Calculated properties

r2SCAN with HSE06 band edges predicts that a Zr dopant on a Lu site in LSO (Lu2SiO5) (site 8f at 0.14 0.12 0.84) has a ZPL energy for hole capture by the 0 charge state of 5.29 eV, a relaxation energy E_rel (hole capture, initial charge 0) of 1.24 eV, a ⟨ħω⟩ (h⁺ capture, initial q = 0) of 68 meV, a lower bound on the Huang–Rhys factor S for hole capture in charge state 0 of 18.2, a classical barrier height Eb for nonradiative h⁺ capture at q = 0 of 3.30 eV and a vertical emission energy for radiative hole capture by the 0 state of 4.05 eV.
r2SCAN+rVV10 with HSE06 band edges predicts that a N dopant on a Se site in rock salt BaSe has a ZPL energy for hole capture by the -1 charge state of 1.74 eV, a relaxation energy E_rel (hole capture, initial charge -1) of 0.64 eV, a ⟨ħω⟩ (h⁺ capture, initial q = -1) of 14 meV, a lower bound on the Huang–Rhys factor S for hole capture in charge state -1 of 46.2, a classical barrier height Eb for nonradiative h⁺ capture at q = -1 of 0.48 eV and a vertical emission energy for radiative hole capture by the -1 state of 1.10 eV.
HSE06 hybrid DFT gives a native P interstitial in zinc blende AlP a ZPL energy for hole capture by the 0 charge state of 1.39 eV, a relaxation energy E_rel (hole capture, initial charge 0) of 0.86 eV, a ⟨ħω⟩ (h⁺ capture, initial q = 0) of 23 meV, a lower bound on the Huang–Rhys factor S for hole capture in charge state 0 of 38.1, a classical barrier height Eb for nonradiative h⁺ capture at q = 0 of 0.08 eV and a vertical emission energy for radiative hole capture by the 0 state of 0.53 eV.
r2SCAN with HSE06 band edges predicts that a Si vacancy in chalcopyrite MgSiAs2 (remark: further charges may be stable) has a zero-phonon energy for electron capture at a centre of charge +1 of 1.23 eV, a reorganisation energy λ for electron capture by a centre of charge +1 of 0.56 eV, a mean phonon energy of the q → q − 1 electron-capture transition with q = +1 of 23 meV, a lower bound on the electron–phonon coupling strength (Huang–Rhys S) for electron capture at defect charge +1 of 24.4, a classical barrier for nonradiative electron capture in the +1 charge state of 0.20 eV and a peak emission energy Eem for electron capture at charge +1 (if radiative) of 0.67 eV.
r2SCAN+rVV10 with HSE06 band edges gives a P dopant on a S site in BaS2 in No. 15 a ZPL energy for hole capture by the -1 charge state of 1.54 eV, a relaxation energy E_rel (hole capture, initial charge -1) of 0.51 eV, a ⟨ħω⟩ (h⁺ capture, initial q = -1) of 33 meV, a lower bound on the Huang–Rhys factor S for hole capture in charge state -1 of 15.3, a classical barrier height Eb for nonradiative h⁺ capture at q = -1 of 0.52 eV and a vertical emission energy for radiative hole capture by the -1 state of 1.03 eV.
r2SCAN+rVV10 with HSE06 band edges gives a Cr vacancy in C18H15CrNO3 in No. 2 a zero-phonon energy for electron capture at a centre of charge 0 of 2.36 eV, a reorganisation energy λ for electron capture by a centre of charge 0 of 1.45 eV, a mean phonon energy of the q → q − 1 electron-capture transition with q = 0 of 100 meV and a classical barrier for nonradiative electron capture in the 0 charge state of 0.14 eV.
r2SCAN with HSE06 band edges gives a Li dopant on a Be site in SrBe3O4 in No. 190 (site 4f at 1/3 2/3 0.57) (remark: further charges may be stable) a zero-phonon energy for electron capture at a centre of charge 0 of 4.18 eV, a reorganisation energy λ for electron capture by a centre of charge 0 of 1.45 eV, a mean phonon energy of the q → q − 1 electron-capture transition with q = 0 of 72 meV, a lower bound on the electron–phonon coupling strength (Huang–Rhys S) for electron capture at defect charge 0 of 20.2, a classical barrier for nonradiative electron capture in the 0 charge state of 1.29 eV and a peak emission energy Eem for electron capture at charge 0 (if radiative) of 2.74 eV.
r2SCAN with HSE06 band edges gives a Cl dopant on an O site in SrSn(PO4)2 in No. 15 (site 8f at 0.05 0.28 0.1) a ZPL energy for hole capture by the -1 charge state of 4.08 eV, a relaxation energy E_rel (hole capture, initial charge -1) of 1.68 eV, a ⟨ħω⟩ (h⁺ capture, initial q = -1) of 61 meV, a lower bound on the Huang–Rhys factor S for hole capture in charge state -1 of 27.6, a classical barrier height Eb for nonradiative h⁺ capture at q = -1 of 0.85 eV and a vertical emission energy for radiative hole capture by the -1 state of 2.40 eV.
r2SCAN with HSE06 band edges predicts that an O dopant on a N site in Zn2VN3 in No. 36 (site 8b at 0.15 0.18 0.39) (remark: further charges may be stable) has a ZPL energy for hole capture by the 0 charge state of 2.19 eV, a relaxation energy E_rel (hole capture, initial charge 0) of 0.28 eV, a ⟨ħω⟩ (h⁺ capture, initial q = 0) of 86 meV, a lower bound on the Huang–Rhys factor S for hole capture in charge state 0 of 3.2, a classical barrier height Eb for nonradiative h⁺ capture at q = 0 of 3.30 eV and a vertical emission energy for radiative hole capture by the 0 state of 1.91 eV.
HSE06 hybrid DFT gives a Fe dopant on a Ti site in tetragonal BaTiO3 (remark: By its imaginary polar vibration the perfect crystal would distort at 0 K, and these numbers are for the undistorted form) a ZPL energy for hole capture by the -2 charge state of 2.45 eV, a relaxation energy E_rel (hole capture, initial charge -2) of 0.90 eV, a ⟨ħω⟩ (h⁺ capture, initial q = -2) of 78 meV, a lower bound on the Huang–Rhys factor S for hole capture in charge state -2 of 11.5, a classical barrier height Eb for nonradiative h⁺ capture at q = -2 of 0.67 eV and a vertical emission energy for radiative hole capture by the -2 state of 1.55 eV.
r2SCAN with HSE06 band edges predicts that a Mg dopant on an Al site in Al3O3N in No. 166 (site 3a at 0 0 0) (remark: further charges may be stable) has a zero-phonon energy for electron capture at a centre of charge 0 of 4.55 eV, a reorganisation energy λ for electron capture by a centre of charge 0 of 1.31 eV, a mean phonon energy of the q → q − 1 electron-capture transition with q = 0 of 79 meV, a lower bound on the electron–phonon coupling strength (Huang–Rhys S) for electron capture at defect charge 0 of 16.6, a classical barrier for nonradiative electron capture in the 0 charge state of 2.01 eV and a peak emission energy Eem for electron capture at charge 0 (if radiative) of 3.24 eV.
r2SCAN with HSE06 band edges predicts that interstitial Ga in GaVO4 in Cmcm has a ZPL energy for hole capture by the +1 charge state of 3.04 eV, a relaxation energy E_rel (hole capture, initial charge +1) of 0.73 eV, a ⟨ħω⟩ (h⁺ capture, initial q = +1) of 72 meV, a lower bound on the Huang–Rhys factor S for hole capture in charge state +1 of 10.1, a classical barrier height Eb for nonradiative h⁺ capture at q = +1 of 1.83 eV and a vertical emission energy for radiative hole capture by the +1 state of 2.31 eV.